Calculated properties

Compound; Symmetry; Functional; E_f [eV atom⁻¹]
Co₂STe; P4̄m2; r2SCAN-L; -0.2
Mo₃TiC₄; Cmmm; MACE-MPA-0 (machine-learned potential); -0.2
BaS₂O₆; R3; PBEsol+D3(BJ); -1.9
HfTi5N6; P4/mmm; HSE06; -1.8